Simulation summary

Calculations on the recoil ejection of Al from the surface of initially clean Al(110) with 6.7 O atoms added per nm² (kick along the outward normal to Al, 7 Al-Al and 4 Al-O bonds to the surface, 1.75 Å below the highest atom, 0.90 nm² cell at 0 K, one trajectory at 8.683 eV recoil) with r2SCAN molecular dynamics yield a maximum attractive force on the departing Al atom of 3.88 eV/Å, an upward displacement of the Al atom at maximum force of 1.34 Å, an outgoing angle θ_out measured from the normal as the Al gets clear of the surface of 12 degrees, a parallel kinetic energy E∥ of Al on clearing the surface of 0.04 eV, a slab kinetic energy as the Al atom clears the surface of 0.62 eV and a Δr_max of the slab atoms as the ejected Al comes clear of 0.86 Å.